DFT results

* monoclinic HfO2 (P2_1/c, No. 14), lanthanum at the hafnium position: DD-RSH-CAM (remark: less sure for a partly filled d or f shell; this method missed its lab check) (+1/-1) thermodynamic transition level above the valence band edge 1.64 eV, (+1/-1) thermodynamic transition level below the conduction band edge 5.15 eV